r²SCAN ΔSCF on r²SCAN+rVV10 geometries predicts that a Zr atom (bonded to 4 Cl, and to 4 W of the surface) of intact adsorbed ZrCl4 on adsorbate-free W (110) facet (coverage 0.88 per nm²) (remark: not checked against measurements; partly dissociated, with a bond stretched by over 18%; less sure for a transition metal in a compound) has a shift in Zr 3d5/2 core ionisation energy (binding energy plus adsorbate-free surface work function) relative to zirconium attached to 4 Cl in ZrCl4 gas of -4.77 eV, a Zr 3d5/2 binding-energy shift excluding final-state relaxation, with the pre-adsorption surface work function added (reference: Zr bonded to 4 Cl in gas-phase ZrCl4) of -1.32 eV and a final-state (FS) term of the Zr 3d5/2 CLS (ref. Zr bound to 4 Cl in ZrCl4 gas, adsorbate-free surface WF added) of -3.45 eV. RPBE on r²SCAN+rVV10 geometries predicts that a zero-bias MIM junction of FE HfO2(001) (Pca2_1) with W(110) on both sides (8 cation planes thick, bcc W strained to fit the film, abrupt single-domain model, polarization counted from cubic fluorite, with 1 O removed for each outermost cation at its top interface) (remark: not checked against measurements; such voltages were far off in lab checks, mostly with the wrong sign) has a Vbi at D = 0 (top electron barrier minus bottom) of -0.76 V. r²SCAN+rVV10//rev-vdW-DF2 predicts that Ru(cymene)(tmm) adsorbed on Ru(0001) precovered with 7.5 NH per nm² (1.59 nm² cell, cymene: p-cymene, tmm: trimethylenemethane) (remark: the same calculation in rev-vdW-DF2 missed its lab check on clean surfaces; the layer has a lower arrangement that the search missed) has a binding energy to the surface (negative if bound) of -1.19 eV. HSE06-D3(BJ)//r²SCAN+rVV10 predicts that the etch step (*CH2)2(*O)SiF + CH3F(g) → (*CH2)2SiF2 + *OCH3 (CH3F breaking the Si-O back bond; CH2 in place of two of the site's O neighbours) on α-cristobalite SiO2(101) slab terminated by 4.9 single Si–OH groups per nm² of surface (1.63 nm² cell) (remark: not checked against measurements) has a reaction energy from separated reactants to product of 0.60 eV. HSE06 ΔSCF predicts that an In atom (bonded to 1 H at 1.83 Å and 4 O at 2.02 to 2.19 Å; bonded to the added H; 1.3 Å into the amorphous In3GaZn2O8 from the interface) at an O vacancy with added 2 H (charge +2; 1.3 Å into the amorphous In3GaZn2O8 from the interface) in a stack of amorphous HfO2 on amorphous In3GaZn2O8 (remark: atoms' shifts narrowly missed their lab check; one small model of the interface) has an EB(In 3d, with defect) − EB(In 3d, same atom without defect) of 0.47 eV. harmonic transition-state theory on rev-vdW-DF2 gives TaF5(a) → TaF4(a) + F(a) on Al-terminated Al3Ta(110) predosed to a coverage of 17.2 H atoms/nm² (1.4 nm² cell) (remark: this method missed its lab check on clean surfaces' barriers; the surface itself rearranges; the search may have missed a lower arrangement of the layer; may include a further rebuilding of the surface; may be too fast, as any rise to the separated fragments isn't counted) a log₁₀ of the forward rate constant kf (s⁻¹) at 200 °C of 5.4, a log₁₀ of the forward rate constant kf (s⁻¹) at 300 °C of 6.6 and a log₁₀ of the forward rate constant kf (s⁻¹) at 400 °C of 7.4. transition-state theory with Eckart tunneling on r²SCAN-D4//ωB97X-D3(BJ) predicts that the metathesis reaction WOF4 + SiH2I2 → WOF3I + SiH2FI in the gas phase (remark: not checked against measurements) has a log10 k at 100 °C (high-pressure limit, k in cm³ molecule⁻¹ s⁻¹) of -22.8, a log10 k at 200 °C (high-pressure limit, k in cm³ molecule⁻¹ s⁻¹) of -21.1, a log10 k at 300 °C (high-pressure limit, k in cm³ molecule⁻¹ s⁻¹) of -20.0 and a log10 k at 400 °C (high-pressure limit, k in cm³ molecule⁻¹ s⁻¹) of -19.2. r²SCAN with a full core hole predicts that an O atom (neighbours Ga at 1.79 Å (which has 4 O), Ga at 1.88 Å (4 O), Zn at 1.94 Å (4 O)) in amorphous Ga-Zn-O with Ga:Zn = 2:1 (defect-free, quenched sample 8, 1 eV broadening, energy scale calibrated to ZnO's measured peak) (remark: such values missed their lab check; a learned potential made the glass) has an O K-edge onset energy (σ = 0.25 Mb) of 532.64 eV, an O K-edge XAS centroid (528–548 eV) of 538.66 eV, an O K-edge XAS peak position (1st of 2 peaks) of 536.0 eV and an energy position of oxygen K-edge XANES peak 2 of 2 of 544.0 eV. r²SCAN+rVV10 on rescaled r²SCAN geometries gives interstitial oxygen in MoP (P-6m2) (most stable site, O next to 3 Mo and 6 P, O taken from O2 gas) (remark: not checked against measurements) a solution energy E_sol excluding zero-point energy of 0.14 eV and a ΔE_sol (with r2SCAN ZPE correction) of 0.18 eV. r²SCAN+rVV10 gives the reaction Si-N + H2 → Si-H + H-N of one molecule with one Si-N bond in amorphous Hf2Si2O5N2 (at one 1.68 Å bond picked for a low transition state, with the attacked Si bonded to 2 O and 2 N, and the leaving N to 2 Si and 1 Hf at angles of 121° and 128° to the bond) (remark: barely checked against measurements; a learned potential made the glass; other bonds change too; probably about 0.2 eV too low, to judge by coupled cluster on molecules; the search is unsure in glasses with a metal; the attacked bond doesn't fully break) a transition-state energy relative to the gas-phase molecule and pristine glass of 1.42 eV. optB88-vdW//rev-vdW-DF2 predicts that the reaction Al(Me-amd)(C2H5)2* → Al(Me-amd)(C2H5)* + C2H5* on Al-terminated NiAl(100) (Me-amd: N,N'-dimethylacetamidinate) (remark: the same calculation in rev-vdW-DF2 missed its lab check; a bond is so stretched that an adsorbate may be little more than its pieces) has an energy barrier for the surface reaction from the adsorbed initial state of 0.53 eV. RPBE on r²SCAN geometries predicts that vacancy-mediated migration of germanium in RuSi (Pm-3m) (on Si's site, paired with a vacancy of Si, rich limits set by the pure elements or spontaneous vacancies, ignoring other compounds) (remark: the same calculation in r2SCAN missed its lab check; diffusion in real samples may be far faster) has an Ea for diffusion, equilibrium cv, Ru-rich of 1.71 eV and an Ea for diffusion, equilibrium cv, Si-rich of 2.18 eV. r2SCAN gives an As dangling bond (backed by two Ga and one As) with added F near the interface of Al2O3 on As-terminated GaAs(001) (1.2 Å into the GaAs from interface 2, the lower As-terminated (001) face of GaAs against Al2O3) (remark: one site in one model; the site was built around H, so may be tight; a lower structure may be missing; the passivant doesn't stay bonded at the defect; the defect moves or rebonds away from this site; its depth differs with its charge; not checked against measurements) a ΔE_rxn for passivation at EF = (EC + EV)/2 of GaAs (molecular F2 reservoir, negative = exothermic) of -3.69 eV and a passivation energy ΔE_pass with HF as precursor and 1/2 H2 as by-product (negative = exothermic), EF at midgap of GaAs of -0.87 eV. r2SCAN predicts that an In atom (neighbours O at 2.12, 2.13, 2.15, 2.16 and 2.19 Å; H at 1.94 Å; nearest metal In at 2.98 Å; 1.94 Å from the defect) at an O vacancy holding one H (charge +1; as H on metal; the missing O was bonded to 4 In; nearest metals In at 2.1 Å, In at 2.3 Å, In at 2.5 Å, In at 2.6 Å and Ga at 3.3 Å) in amorphous mixed oxide of indium, gallium and zinc in the atomic proportions 4:1:1 (remark: not checked against measurements; a learned potential made the glass; without the cell's charged background, about 0.2 eV higher per unit of positive charge; with the core hole its sign may differ) has an initial-state In 1s core-level shift (CLS) from the mean In binding energy in the defect-free film of 0.24 eV and an In 1s binding energy shift in the initial-state approximation, relative to the same atom without the defect of 0.38 eV. r2SCAN gives an O atom (bonded to 3 Ga; 3.02 Å from the defect) at an O vacancy (charge 0; the missing O was bonded to 3 Ga; nearest metals Ga at 1.5 Å, Ga at 1.8 Å, Ga at 2.4 Å, Ga at 2.9 Å and In at 3.6 Å) in amorphous In-Ga-O with In:Ga = 1:5 (remark: not checked against measurements; a learned potential made the glass; with the core hole its sign may differ) an initial-state O 1s core-level shift (CLS) from the mean O binding energy in the defect-free film of -0.38 eV and an O 1s binding energy shift in the initial-state approximation, relative to the same atom without the defect of -0.14 eV. PBEsol on HSE06 geometries predicts that hafnium-site chromium in ordered Hf0.5Zr0.5O2 (Pc) (polar orthorhombic phase, Hf and Zr in alternate (001) planes, charge +1, spin 1/2, about C1 symmetry, nucleus: O with 1 Cr at 1.94 Å, 2 Zr at 2.17 to 2.30 Å and 1 Hf at 2.41 Å, 1.94 Å from the atom with the most spin) (remark: may be spin-contaminated) has an a_iso(¹⁷O) of 1.92 MHz, a uniaxial hyperfine constant b of the oxygen-17 nucleus (A∥ = a + 2b) of -5.78 MHz, a ¹⁷O quadrupolar coupling constant CQ of -3.04 MHz and a net spin within the atom's Voronoi cell of 0.011 electrons. harmonic transition-state theory on r²SCAN+rVV10//rev-vdW-DF2 gives the surface reaction Al(C2H5)(ads) + H(ads) → Al(ads) + C2H6(ads) on Al/Ru-terminated RuAl(110) (remark: the same calculation in rev-vdW-DF2 missed its lab check on barriers; the slab's lower magnetic state isn't used) a log10 of the forward rate constant in s⁻¹ at 200 °C, per site at unit coverages of -5.9, a log10 of the forward rate constant in s⁻¹ at 300 °C, per site at unit coverages of -2.5, a log10 of the forward rate constant in s⁻¹ at 400 °C, per site at unit coverages of -0.2 and a log10 of the reverse reaction rate per site in s⁻¹ at unit coverages and 300 °C of 2.2. r2SCAN gives the yttrium–aluminum complex (Y_La–Al_La) in hexagonal La2O3 (P-3m1) (charge 0, C1 but nearly Cs symmetry) a mean Al–O distance (defect Al to 4 O neighbours) of 1.798 Å and a net integrated spin magnetization of 0 μ_B. HSE06 ΔSCF on r²SCAN+rVV10 geometries gives a Zr atom (in C9H17N2Zr; bonded to 2 N and 5 C, and to Si of the surface) of the adsorbed product of the step Si-H* + ZrCp(NMe2)3 → Si-Zr(C5H5)(NMe2)2* + HNMe2 on H-terminated Si0.5Ge0.5(100)-(2×1) (one H per dimer atom) (coverage 0.82 per nm²) (remark: its lab check passed, but had no case like this; one random arrangement of the alloy; its calibration, in a metal, may not carry over; the product may have lower forms; less sure for a transition metal in a compound) a Zr 3d5/2 core-level binding energy (CLBE, from the surface's pre-adsorption vacuum level, aligned to one measured peak) of 185.04 eV. r²SCAN ΔSCF on r²SCAN+rVV10 geometries gives a Mo atom (bonded to 2 O and 2 Cl, and to O of the surface) of intact adsorbed MoO2Cl2 on AlN(0001) with OH (θ = 3/4) and H2O (θ = 1/4) coadsorbed on separate top-layer Al atoms (coverage 1.00 per nm²) (remark: its lab check passed, but had no case like this; the slab has an unscreened polarization field; the surface is metastable, as it has a lower form; the slab's own field lowers the top's lines by roughly 0.55 eV against the substrate's; its calibration, in a metal, may not carry over; less sure, as electrons probably drifted into a level that the hole pulls down; functionals disagree widely; less sure for a transition metal in a compound) a Mo 3d5/2 core-level binding energy (CLBE, from the surface's pre-adsorption vacuum level, aligned to one measured peak) of 237.76 eV. RPBE predicts that interstitial N at the metastable form of the coincidence interface of NiAl(110) with N-terminated wurtzite AlN(000-1) (one solute atom per 0.93 nm², matched at 8:11 surface cells, rotated by 12.4°, AlN strained by 3.7% and -2.7%) (remark: the same calculation in r2SCAN missed its lab check; an idealized interface, with no sites tried inside the AlN; the clean interface may be only metastable; may depend strongly on the coverage; the conductor would break within itself first; the fracture surfaces are metastable; includes a transfer of charge that parted faces wouldn't have) has an effect of solute on work of separation, per solute atom, Rice-Wang (positive = cohesion-enhancing, negative = embrittling), AlN-side fracture surface carrying the solute of -0.67 eV. r²SCAN+rVV10 gives the reaction Sn(DME)* + 4 F* → Sn vacancy + SnF4(DME)(g) (DME = 1,2-dimethoxyethane) at a top Sn atom (originally bonded to 5 O and 1 F) on fluorinated rutile SnO2 (110) facet with 9.3 × 10¹⁴ F atoms/cm² (1.29 nm² cell) (remark: not checked against measurements; a state may be metastable; sensitive to the slab's thickness) a ΔE_des of the etch product of 3.53 eV. r2SCAN predicts that Hf at the Σ13 (510)[001] symmetric tilt grain boundary in bcc Mo (substituting for Mo 1.6 Å from the boundary plane, one solute atom per 0.76 nm²) (remark: this method missed its lab check) has an energy of the segregated solute minus that of the solute on a substitutional site in bulk Mo of -0.07 eV. r²SCAN+rVV10 predicts that the band of the Si-Cl stretch of Cl bonded to Si (one mode per cell) at the reacting site before the step Cl* + H* → HCl(g) (at the two atoms of one dimer (Si-Cl and C-H)) on otherwise uncovered (001) face of silicon in its 2×1 reconstruction (2.4 nm² cell) has a ν̃_harm of 533 cm⁻¹ and a harmonic freq. (deuterated, H → D) of 528 cm⁻¹. r²SCAN ΔSCF on r²SCAN+rVV10 geometries gives a Zn atom (bonded to 2 Ge of the surface) of the adsorbed product of the step ZnEt* → Zn* + Et* (earlier: ZnEt2 dissociates at its bond to Et) on clean Ge(100)-p(2×2) surface with asymmetric dimers (coverage 0.78 per nm²) (remark: its lab check passed, but had no case like this; its calibration, in a metal, may not carry over; the product may have lower forms) a Zn 2p3/2 core-level binding energy (CLBE, from the surface's pre-adsorption vacuum level, aligned to one measured peak) of 1026.99 eV. ωB97X-D3(BJ) gives the gas-phase protolysis Nb(N(CH3)2)5 + HCl → Nb(N(CH3)2)4Cl + HN(CH3)2 a new Nb–Cl bond length in the first product of 2.47 Å, a first-product Mayer bond order for the newly created Nb–Cl bond of 1.02, a Hirshfeld charge q(Nb) in the first product of 0.82 e, a length of the new hydrogen–nitrogen bond in the second reaction product of 1.01 Å and a second-product Mayer bond order for the newly created H–N bond of 0.98. HSE06 predicts that a missing oxygen atom with 2 added hydrogen atoms near the GaN(0001)/Al2O3 interface (0.8 Å into the amorphous Al2O3 from interface 1, the Ga face, (0001), of GaN against Al2O3) (remark: one site in one model; a metastable level; the passivant doesn't stay bonded at the defect; this method missed its lab check) has an ε(+3/+2) − E_VBM, GaN of 0.02 eV. DD-r²SCAN gives the vacancy–strontium complex (Va_O–Sr_Hf) in m-HfO2 (in its lowest form at each charge) (remark: not checked against measurements) a double acceptor level (-/2-) above Ev of 5.49 eV, a pressure coefficient of the energy separation from the VBM up to the (-1/-2) level of 17 meV/GPa and a d[EC − ε(-1/-2)]/dP of -9 meV/GPa. HSE06 on r²SCAN geometries gives an O atom (bonded to 1 In, 1 Ga and 2 Zn; 2.87 Å from the defect) at an O vacancy holding two H (charge +2; as one H on metal and a hydroxyl; the missing O was bonded to 1 In and 2 Ga; nearest metals Ga at 1.9 Å, In at 2.1 Å, Ga at 2.5 Å, In at 3.1 Å and Ga at 3.5 Å) in amorphous mixed oxide of indium, gallium and zinc in the atomic proportions 2:3:1 (remark: such values missed their lab check; a learned potential made the glass) a ¹⁷O quadrupolar coupling constant C_Q of -1.70 MHz. collision-limit rate theory on ωB97M-V//ωB97X-D3(BJ) predicts that the gas-phase ligand exchange Ni(CH2CHCH2)Cp + Al(N(CH3)2)3 → Ni(N(CH3)2)Cp + Al(CH2CHCH2)(N(CH3)2)2 (remark: not checked against measurements; no saddle was found, and the real rate may be far lower; one step's saddle wasn't found in DFT; needs a change of spin, so may be far slower) has a log10 of an upper bound on the reaction probability per collision (100 °C, singlet path, high-pressure limit) of -13.4, a log10 of an upper bound on the reaction probability per collision (200 °C, singlet path, high-pressure limit) of -10.1, a log10 of an upper bound on the reaction probability per collision (300 °C, singlet path, high-pressure limit) of -7.9 and a log10 of an upper bound on the reaction probability per collision (400 °C, singlet path, high-pressure limit) of -6.4. RPBE predicts that an isolated Fe adatom at the A-type step (square microfacet) of Au(111) (remark: the adatom is metastable, as it's lower once it enters or rearranges the surface) has a total-energy difference, adatom at the base of the step minus adatom on the terrace of -0.700 eV. r²SCAN+rVV10 predicts that the added Ga atom (originally bonded to 6 F) carrying 3 HCOO (the surface has 3 F fewer) on GaF3(01-12) with a single GaF3 unit added (2.01 nm² cell) (remark: a state is an ion pair, not a neutral adsorbed molecule; a state may be metastable) has a QTAIM charge of the Ga atom of 2.07 e, a total Bader charge on the ligands of -1.84 e, a Δz(Ga), outward positive of 0.84 Å and a Nb(Ga–surface), remaining of 0.